1. cassiterite (SnO2), ε_biax = +1.5% in the (110) plane, all other strains zero: DFT (LDA) effective mass of electrons 0.16 m_0; vs measured: unstrained SnO2 (P42/mnm): electron mass 0.3 m_e (density-of-states)
2. Cs2TaNbO6 [#225]: DFT-r2SCAN effective mass of electrons 0.43 m_0
3. In3GaSe3S [P3m1], -3% biaxial strain in the (0001) plane: PBE+D3(BJ) effective mass of electrons 0.12 m_0
4. LaBiAl2O6 [#44]: DFT (LDA) effective mass of electrons 0.34 m_0
5. CsKH6HfO6 [#146]: DFT-PBE (remark: doubtful: it relaxed to a cell whose proportions differ from the given one's by over 8%) effective mass of electrons 0.46 m_0
6. GeSi2N4 [#11], ε_biax = -0.8% in the (001) plane: GFN1-xTB (tight binding) effective mass of electrons 0.95 m_0
7. Ti3SiO8 [#5]: DFT-r2SCAN (remark: doubtful) effective mass of electrons 1.53 m_0
8. GeBi3SbTe7 [#156], ε_biax = -1.5% in the (0001) plane: rVV10 effective mass of electrons 0.11 m_0
9. ordered AlP0.2As0.8 [#160]: revTPSS effective mass of electrons 0.31 m_0
10. β-K2CO3, +1.5% strain along [010], no Poisson relaxation: DFT-r2SCAN effective mass of electrons 0.59 m_0
11. ordered AlP0.4As0.6 [#160]: DFT-r2SCAN effective mass of electrons 0.32 m_0
12. Ba2TiSnO6 [#25], under uniaxial strain of +1.6% in the [001] direction: DFT-r2SCAN effective mass of electrons 0.39 m_0
13. Ag2PbO2 [#15], ε_biax = -4.5% in the (001) plane, all other strains zero: GLLB-SC effective mass of electrons 0.51 m_0
14. GaB7N8 [#44]: rev-vdW-DF2 effective mass of electrons 0.59 m_0
15. CaCo2O4 [#62], +1% strain along [100], no Poisson relaxation: DFT-PBEsol effective mass of electrons 1.50 m_0
16. ZnSiO3 [#72]: GLLB-SC effective mass of electrons 0.51 m_0
17. Hf3SSe5 [#146], ε_biax = +0.5% in the (0001) plane: DFT (LDA) effective mass of electrons 0.47 m_0
18. Sc2InAl3Mg3O12 [#8]: DFT-PBEsol effective mass of electrons 0.40 m_0
19. LuInScAlO6 [R3]: DFT-PBEsol effective mass of electrons 0.42 m_0
20. GaAlO3 [#160]: DFT-PBE effective mass of electrons 0.28 m_0
21. 10H-ZnS, under uniaxial strain of -1.5% in the [11-20] direction: DFT-PBEsol effective mass of electrons 0.17 m_0; vs measured: unstrained ZnS (phase not stated): electron mass 0.27 m_e (300 K, zincblende and wurtzite not distinguished)
22. AlIn2GaAs4 [#111], under uniaxial strain of +1.6% in the [001] direction: rSCAN effective mass of electrons 0.05 m_0
23. Li2TaNbO6 [#225], pressure: 5 GPa: mBJ (remark: doubtful) effective mass of electrons 0.53 m_0
24. Pb2HfTiO6 [#225], under uniaxial strain of +1.2% in the [110] direction: DFT-r2SCAN (remark: doubtful) effective mass of electrons 0.86 m_0
25. Y3GaO6 [#36], under uniaxial strain of +0.5% in the [001] direction: DFT-PBEsol effective mass of electrons 0.46 m_0
26. Mg5HgS6 [P3m1]: DFT-r2SCAN effective mass of electrons 0.30 m_0
27. ordered Na0.5Li2.5P [#156]: AM05 effective mass of electrons 0.35 m_0
28. Ag2TeO3 [#12], under uniaxial strain of -3% in the [100] direction: DFT-PBE (remark: doubtful: it relaxed to a cell whose proportions differ from the given one's by over 8%) effective mass of electrons 0.91 m_0
29. hexagonal Na3Sb [#194], ε_biax = +1.5% in the (0001) plane: DFT-PBEsol effective mass of electrons 0.06 m_0
30. ordered GeS0.5Se0.5, 2D sheet, in-plane ε_xx = ε_yy = -2.4%: revTPSS (remark: doubtful) effective mass of electrons 0.22 m_0
31. Ga3B2N5 [#119], +1.5% [001]/[110] shear strain: DFT (LDA) effective mass of electrons 0.39 m_0
32. Sr2SnTiO6 [#123]: DFT-PBE (remark: doubtful) effective mass of electrons 0.68 m_0